Calculated properties

Within rev-vdW-DF2, GaScB6N8 (Pmm2) (at 1 GPa) is found to have an atomic volume of 9.7 Å³/atom.